First-principles data

When Hg8N4ICl3 (space group P-3m1) is calculated with DFT (r2SCAN) (remark: doubtful: the cell and its end members may not have kept one structure), the ΔE$_{mix}$ vs. P63/mmc Hg$_{2}$NCl and P63/mmc Hg$_{2}$NI is 4.498 meV atom⁻¹.